r²SCAN on r²SCAN+rVV10 geometries gives a surface Al atom (bonded to F and 3 O; 1.6 Å below the adsorbate-free surface's top heavy atom) beside intact adsorbed EtSH on amorphous Al<sub>2</sub>O<sub>3</sub> surface at a coverage of 7.2 F atoms per nm² (surface concentration Γ = 0.90 nm⁻²) (remark: one small patch, and a learned potential made the glass; the surface is metastable, as it has a lower form; a bond of the surface opens) a Bader charge of Al (ground state) of 2.50 e and a Bader charge of Al (with the core hole, counting its charge) of 2.95 e.
DFT-r2SCAN predicts that Zr substituting for Al in 2H-aluminum nitride (charge +1, atom: Al with 4 N at 1.88 to 1.96 Å, 4.9 Å from the defect) has a Bader charge of Al (ground state) of 2.40 e and a change in the Bader charge of Al (from the perfect crystal) of 0.00 e.